{"compound": "zircon (ZrSiO4)", "system": "H(i) center, charge -1, atom: Zr with 8 O at 2.13 to 2.29 Å, 4.1 Å from the defect", "method": "PBEsol ΔSCF on r2SCAN geometries", "remark": "such values missed their lab check, which had only other elements", "core-level Zr 3d binding-energy shift (relative to the perfect crystal) [eV]": -0.52}
{"compound": "nickel monoaluminide", "space_group": "Pm-3m, no. 221", "system": "γ-line for a rigid shift of 1/2[1-11] on the (110) plane, ε⊥ = +3% (tension positive), energies as enthalpies at the resulting constant normal stress", "method": "LDA on r2SCAN geometries", "remark": "not checked against measurements", "unstable stacking fault energy (relaxed only along the normal) [mJ/m²]": 776, "fault energy after the whole slip (relaxed only along the normal) [mJ/m²]": 699}
{"compound": "gas-phase negative ion formation via e⁻ + Zr(O)H → ZrH⁻ + O", "method": "PBE0-D3(BJ)//ωB97X-D3(BJ)", "remark": "not checked against measurements", "thermochemical threshold energy at 0 K [eV]": 7.09}
{"compound": "reaction Mo(PhEt)2(g) + 16 H2O(g) → Mo(s) + 16 CO(g) + 26 H2(g)", "system": "PhEt: ethylbenzene", "method": "optB88-vdW//rev-vdW-DF2", "remark": "this method missed its lab check, putting depositions too far uphill", "electronic reaction energy [eV]": 25.84, "reaction free energy with each gas at 1 bar (200 °C) [eV]": 4.36, "reaction free energy with each gas at 1 bar (300 °C) [eV]": 1.04, "reaction free energy with each gas at 1 bar (400 °C) [eV]": -2.32}
{"compound": "rutile TiO2 with 2 Ga_Ti and 2 H_i per 8-f.u. cell", "system": "most stable configuration found, fully relaxed cell, P1 symmetry", "method": "HSE06 on r2SCAN+rVV10 geometries", "remark": "not checked against measurements", "computed band gap [eV]": 4.08}
{"compound": "amorphous Ta2O5 with 4.7 OH per nm²", "system": "reaction O-H* + Ru(acac)2(CO)2 → O-Ru(acac)(CO)2* + Hacac (Ru(acac)2(CO)2 = bis(acetylacetonato)dicarbonylruthenium), 1.27 nm² cell, gas at 10 Pa", "method": "transition-state theory on HSE06-D3(BJ)//r2SCAN+rVV10", "remark": "r2SCAN+rVV10 missed its lab check on sticking probabilities; crowded by its periodic images; one patch of a glass that a learned potential made; the saddle may be that of another motion; the slab has a lower form", "Arrhenius activation energy of the reaction from the adsorbed state (250 °C) [eV]": 1.27, "log10 of the rate constant of the reaction from the adsorbed state in s⁻¹ (250 °C)": 1.2, "log10 of the reverse rate constant in s⁻¹ (250 °C)": 12.4, "log10 of the reaction probability per collision (250 °C)": -2.6}
{"compound": "amorphous In-Zn mixed oxide with a molar In-to-Zn ratio of 2:1", "system": "Zn atom (bonded to 4 O; 3.79 Å from the defect) at an O vacancy holding two H (charge 0; as two H on metals; the missing O was bonded to 4 In; nearest metals In at 2.1 Å, In at 2.2 Å, In at 2.7 Å, In at 3.0 Å and In at 3.5 Å)", "method": "HSE06 on r2SCAN geometries", "remark": "such values missed their lab check; a learned potential made the glass; the structure isn't a minimum in HSE06", "quadrupole coupling C_Q of ⁶⁷Zn [MHz]": -11.7}
{"compound": "aqueous oxidation of the Si-H bond of Si(OSiH3)(SiH3)(OH)-H (a cluster model of silicon with oxygen) by H2O2", "system": "3 more waters included explicitly, 1 mol dm⁻³ etchant, oxidation proceeds stepwise", "method": "r2SCAN-D4/SMD//B3LYP-D4", "remark": "this method missed its lab check", "Gibbs energy barrier at 25 °C (largest rise from the reactants or any minimum reached first) [kJ/mol]": 54.6, "log10 of the Eyring rate per bond in s⁻¹ (25 °C, 1 mol/L of etchant)": 3.2}